First-principles data

HfSn₄S₄Se₆ in P3m1, trigonal, (0001) biaxial strain, ε = -1% by rev-vdW-DF2 → mean atomic volume 24.5 Å^3/atom